MgPd<sub>2</sub>PtB (P4/mmm) was studied in r2SCAN meta-GGA, where its atomic volume equals 14.4 Å3/atom.
sodium aurate (Cmcm) was studied in r2SCAN meta-GGA, where its atomic volume equals 14.7 Å3/atom.
C<sub>21</sub>H<sub>14</sub>BrClN<sub>2</sub> (P-1) was studied in r2SCAN+rVV10, where its atomic volume equals 10.5 Å3/atom.
Within r2SCAN meta-GGA, MgAu5In4 (P1) is found to have an atomic volume of 21.2 Å3/atom.
CaLaFeSbO<sub>6</sub> (P1) was studied in r2SCAN+U, where its atomic volume equals 12.7 Å3/atom.
IrPt<sub>2</sub>Sn<sub>4</sub> (R-3m) was studied in r2SCAN meta-GGA, where its atomic volume equals 21.0 Å3/atom.
Within r2SCAN meta-GGA, Rb3PuO4 (P2/c) is found to have an atomic volume of 19.9 Å3/atom.
VWB3 (Cmcm) was studied in r2SCAN meta-GGA, where its atomic volume equals 8.8 Å3/atom.
Na2CeSnSe4 (P2/m) was studied in r2SCAN+rVV10, where its atomic volume equals 26.1 Å3/atom.
Rb<sub>2</sub>NbOCl<sub>5</sub> (I4mm) was studied in r2SCAN+rVV10, where its atomic volume equals 26.4 Å3/atom.
Hf2CrAl (P4/mmm) was studied in r2SCAN meta-GGA, where its atomic volume equals 17.7 Å3/atom.
Within r2SCAN+U, MnCmO<sub>3</sub> (Pnma) is found to have an atomic volume of 12.0 Å3/atom.